{"compound": "NaAuBr2", "space_group": "R-3m", "method": "PET-OMat-S (machine-learned potential)", "mean atomic volume [Å³ per atom]": 26}
{"compound": "Ge1 Si1 V1", "space_group": "F222, #22", "method": "r²SCAN", "calculated bandgap [eV]": 0.0}